Computed values

Task: estimate the r2SCAN result for AlB2-type LuB2.
Answer: density of states within about 0.2 eV of the Fermi energy 0.261 states/eV per atom, average electron speed at the Fermi level 7.274 10⁵ m/s, Drude plasma energy ħω_p averaged over directions 5.829 eV, in-plane Drude plasma frequency 5.910 eV, c-axis Drude plasma frequency 5.664 eV and orientationally averaged ρλ figure of merit 11.02 10⁻¹⁶ Ω m²

Task: estimate the optB88-vdW result for Nb2Si2C3 (I4/mmm).
Answer: density of states within about 0.2 eV of the Fermi energy 0.507 states/eV per atom